When Cu2PS4 (I-42m) is calculated with rMS-RPBEl (remark: doubtful: it includes the strain energy of another functional's geometry), the heat of formation is -0.13 eV/atom.
When intermetallic Rh3Cu (I4/mmm) is calculated with HSE06, the theoretical Eg is 0.00 eV.
We ran SG4 on the (010) surface of Ba2PtSi (Amm2) (10.1 Å film) and found that its theoretical Eg is 0.00 eV.
When I substituting for Se in a sheet of VSe2 (1 in 24) is calculated with HISS, the theoretical largest spacing between adjacent energy levels near the Fermi level is 1.152 eV, the theoretical energy separation between the highest filled and lowest empty states is 1.152 eV, the net spin magnetic moment per cell is 13 Bohr magnetons and the largest local magnetic moment (spin contribution) is 1.590 Bohr magnetons.
When thallium indium iodide (Tl3In2I5) (C2/m) is calculated with PBEsol, the heat of formation is -0.66 eV/atom.
When Ta substituting for Ca in calcium palladium antimonide (CaPd2Sb) (Pnma) (1/8 substitution) is calculated with HSE06 (remark: doubtful: it includes the strain energy of another functional's geometry), the ΔE_sub is 3.23 eV.
When a neutral In vacancy in a sheet of InTe (36-atom cell) is calculated with PBEsol, the work function is 5.27 eV.
When the (110) intermetallic SrSn4 surface (Cmcm) (film thickness 13.7 Å) is calculated with r²SCAN+SOC, the density of states N(E) averaged over approximately EF ± 0.2 eV is 0.457 states/eV per atom.
When a neutral Rh-on-Hf antisite in Hf2V3Rh (R-3m) (24-atom cell, from the pure elements) is calculated with optB88-vdW (remark: doubtful: it includes the strain energy of another functional's geometry), the formation energy E_f is 0.61 eV.
We ran r²SCAN+SOC on neutral Se on the Te site (site 1 of 2) in Sc6Si2Te3Se (P-1) (36-atom supercell, referenced to the pure elements) (remark: doubtful: it includes the strain energy of another functional's geometry) and found that its formation energy E_f is -0.92 eV.
We ran PBEsol on neutral Ga on the Mg site in intermetallic MgPd2Ga (P4/mmm) (supercell size: 32 atoms) and found that its density of states N(E) averaged over approximately EF ± 0.4 eV is 0.402 states/eV per atom.
We ran r²SCAN on a (110) film of intermetallic OsAl (thickness ≈ 11 Å) and found that its theoretical Eg is 0.00 eV.